| crystal | space group | case | method | remark | result | lab value |
|---|---|---|---|---|---|---|
| rock salt SrS | - | point defect N_S, substitution level 1/27 | r²SCAN+D3(BJ) | - | net magnetic moment of the simulation cell (spin only) 1 μ_B; maximum local spin moment 0.874 μ_B | - |
| VWN2 | Imm2 | (100) face, 5.7 Å slab | MACE-MPA-0 (machine-learned potential) | - | surface energy γ 1.92 J m-2 | - |
| Zr3TiPd4Sn4 | P-43m | - | r²SCANh | doubtful: it includes the strain energy of another functional's geometry | alloy formation enthalpy from the F-43m parent compounds TiPdSn and ZrPdSn 9.879 meV/atom | - |
| PdPtSn8 | C222 | - | DFT (PBEsol) | - | formation energy -0.31 eV per atom | - |
| face-centered cubic Ag | - | (111) face, 16.4 Å slab | PBE+D3 | doubtful: it includes the strain energy of another functional's geometry | surface energy γ 1.38 J m-2 | Ag (Fm-3m): mean surface energy = 1.14 J/m² (crystal-vapor) |
| Na3PN2O6 | Imm2 | (010) face, 5.2 Å slab | DFT (PBEsol) | - | electron affinity χ 2.66 eV | - |
| perovskite YTiO3 | Pnma | (001) surface, 10.4 Å film | DFT-LDA | - | workfunction 3.34 eV | - |
| ordered ZnS0.75Se0.25 | Cm | (010) face, 9.6 Å slab | DFT (PBEsol) | - | calculated energy band gap 2.42 eV | - |
| EuGaAl2As | P3m1 | - | DFT (r2SCAN) | doubtful | electronic DOS in a window of about ±0.4 eV centered on the Fermi energy 0.589 states/eV per atom; spin polarization near EF 66.06 % | - |
| hexagonal Y2O2S | - | (11-20) face, 5.6 Å slab | vdW-DF-cx | - | electron affinity χ 1.86 eV | - |
| SnGeTeSe | - | nanosheet | PBE+rVV10L | doubtful: it includes the strain energy of another functional's geometry | mixing energy relative to isostructural SnGeSe2 and SnGeTe2 sheets 13.22 meV/atom | - |
| Cs2AgInBr3Cl3 | Fmm2 | - | WC | doubtful: the gap is so narrow that the bands may be inverted | average electron effective mass 0.20 mₑ | - |
| ordered Hf0.5Zr0.5O2 | Pban | point defect Ta_Zr, substitution level 1/4 | DFT (PBE) | doubtful: it includes the strain energy of another functional's geometry | substitution energy 3.31 eV | - |
| Mg2SnGeO6 | R3 | point defect V_Ge⁰, 40 atoms/cell | DFT (PBEsol) | - | net magnetic moment of the simulation cell (spin only) 4.002 μ_B; maximum local spin moment 0.473 μ_B | - |
| CaHfO2F2 | R3m | - | SevenNet-0+D3(BJ) (machine-learned potential) | - | cell volume per atom 12.2 Å³ per atom | - |
| ordered Si0.5Ge0.25Sn0.25 | Pmm2 | +2% (001) epitaxial strain, {001} in tetragonal indexing | PBE0 | - | calculated largest energy gap near the Fermi level 1.269 eV; calculated E_gap (HOMO-LUMO) 1.269 eV | - |
| BaZrO3 | I4/mcm | - | DFT-LDA | doubtful | harmonic average of the effective mass of holes over crystal directions 1.718 mₑ | - |
| PtNi6 | C2/m | - | PET-OMat-S (machine-learned potential) | - | formation energy -0.02 eV per atom | - |
| ScInAl2N4 | R-3m | (11-20) face, 4.6 Å slab | DFT (PBE) | - | workfunction 4.49 eV | - |
| LaSi2TaO8 | I-4m2 | - | MACE-MPA-0 (machine-learned potential) | - | softest optical mode frequency at q = 0 (negative if unstable) 110.5 cm-1 | - |
| Ru2Rh | C2/c | (001) face, 6.4 Å slab | DFT-LDA | - | mean nearest-neighbour distance 2.556 Å; vertical distance between the film's topmost and bottommost nuclei 4.197 Å; shortest nearest-neighbor distance 2.541 Å | - |
| diaspore (HAlO2) | - | (010) face, 5.7 Å slab | HSE06@PBE | - | calculated energy band gap 6.20 eV | - |
| BaCo2AsPO8 | R3 | - | DFT (PBE) | doubtful | electronic DOS in a window of about ±0.4 eV centered on the Fermi energy 0.327 states/eV per atom; spin polarization near EF -99.59 % | - |
| rock salt BaO | - | (001) face, 16.8 Å slab | rev-vdW-DF2 | - | electron affinity χ 1.46 eV | BaO (Fm-3m): electron affinity = 1.3 eV |
| Hf3TiC4 | Cmmm | Nb substituting for Hf (site 2 of 2), 8.33% Nb | DFT (PBE) | - | electronic DOS in a window of about ±0.4 eV centered on the Fermi energy 0.165 states/eV per atom | - |
| antifluorite Na2Te | - | - | DFT (PBE) | - | calculated largest energy gap near the Fermi level 2.037 eV; calculated E_gap (HOMO-LUMO) 2.037 eV | - |
| Mg2Ge3O8 | C2/m | (100) face, 4.9 Å slab | DFT (r2SCAN) | - | calculated direct gap Eg,dir 3.864 eV | - |
| GeBi2I2 | R-3m | - | PBE+D3(BJ) | - | lattice constant a 4.302 Å; c 31.37 Å; mass density 7.375 g/cm^3; mean nearest-neighbour distance 3.058 Å; mean spacing of neighbouring layers 10.46 Å | - |
| YS | - | (001) film, about 11 Å thick | DFT (PBEsol) | - | workfunction 2.46 eV | - |
| ordered WSe0.25Te1.75 | P3m1 | - | optB88-vdW | - | calculated largest energy gap near the Fermi level 0.561 eV; calculated E_gap (HOMO-LUMO) 0.561 eV | - |
| YGa2Sc9N12 | C2/m | - | DFT (PBE) | - | cell volume per atom 11.6 Å³ per atom | - |
| CoFe | - | (110) film, about 10 Å thick, with Pt for the outermost Fe | DFT (PBE) | - | magnetic moment 1.76 μB per atom | - |